Calculated properties

According to GLLB-SC, monoclinic W2Mo2S3Te5 [Pm] has an electron effective mass of 0.55 electron masses.